According to r2SCAN, the Sc-Ta-Mn compound ScTa3Mn8 (Cm) has a N(E_F) with SOC of 0.68 per eV per atom and a cohesive energy with SOC of 4.43 eV atom⁻¹.
At the r²SCAN+rVV10 level, Ba2FeSbSe5 (Pnma) shows an average partial charge on barium by Bader partitioning of 1.48 e, an average partial charge on iron by Bader partitioning of 0.97 e, an average partial charge on antimony by Bader partitioning of 1.01 e and an average partial charge on selenium by Bader partitioning of -0.99 e.
At the r²SCAN+rVV10 level, C9H9BrN2O4 (P-1) shows an elastic modulus c24 of -3.2 GPa, an elastic modulus c25 of 3.1 GPa, an elastic modulus c26 of -2.3 GPa, an elastic modulus c34 of -6.9 GPa, an elastic modulus c35 of -1.9 GPa and an elastic modulus c36 of -1.2 GPa.
According to r2SCAN, the Zr-Cu-Al compound ZrCuAl2 (P4/mmm) has a mean Zr Bader volume of 15.4 Å3, a mean Cu Bader volume of 17.6 Å3 and a mean Al Bader volume of 16.0 Å3.